Calculated properties

With r²SCAN, we obtain for Se-doped SnO2 (P42/mnm, 1.04% of O sites substituted, 5.7×10²⁰ cm⁻³) (periodic array of neutral dopants, at the undoped r2SCAN lattice, site symmetry m) (remark: not checked against measurements; another form is close in energy, and other methods may prefer it) a lattice strain Δc/c₀ at zero stress of 0.217 %, a strain normal to the c axis if the cell were allowed to relax of 0.381 %, a lattice strain Δa/a0 normalised by the number of dopant atoms per unit volume of 5.68 Å^3 and a calculated ΔEg from dopant-induced strain only of -0.109 eV.